Calculated properties

DFT-r2SCAN gives a neutral Tc vacancy in CsTcCl6 [R-3m] (32-atom cell) a mean outward relaxation of the nearest neighbours around the defect of 0.037 angstrom and a largest host-atom relaxation distance of 0.372 angstrom.
DFT-HSE06 predicts that Ag at the Ni position in As1 Bi1 Ni1 O5 [P-1] (1/4 substitution) has a calculated largest gap near E_F of 2.256 eV, a calculated E_LUMO − E_HOMO of 2.256 eV, a net magnetic moment of the simulation cell (spin only) of 7 μ_B and a maximum local spin moment of 1.768 μ_B.
r2SCAN+rVV10 gives Cu at the Pt position in In5 Pt1 Zr1 [P4/mmm] (1/4 substitution) a density of states within about 0.4 eV of the Fermi energy of 0.437 states/eV per atom.
DFT-r2SCAN predicts that Co1 F8 Mg2 Zn1 [P-1] has a magnetic moment per atom of 0.25 μB per atom.
DFT-HSE06 predicts that Lu at the Pd position in B2 PdCu [Pm-3m] (1/16 substitution) has a substitution energy E_sub of -2.08 eV.
GLLB-SC gives ZrSn2S6 [P-31m] an electron effective mass m* of 0.57 m0.
SOGGA predicts that Al4 Ir2 Ni1 Ru1 [P4mm] has a density of states within about 0.2 eV of the Fermi energy of 0.225 states/eV per atom.
DFT-PBEsol gives a (010)-oriented As1 Nb3 P2 surface [Fdd2] (film thickness 10.7 Å) a calculated band gap of 0.00 eV.